Simulation summary

compound, system, method, remark, ground-state Bader charge of Hf [e], "QTAIM charge of Hf in the presence of the core hole, including the hole's charge [e]"
bare amorphous HfO2, "surface Hf atom (bonded to 5 O, and to Cl of the adsorbate; 1.9 Å below the adsorbate-free surface's top heavy atom) beside reacted HfCl4 (split into Cl3Hf (on Hf and O) and Cl (on Hf)), coverage 0.84 per nm²", r2SCAN on r2SCAN+rVV10 geometries, "one small patch, and a learned potential made the glass; other products may be lower", 2.57, 2.68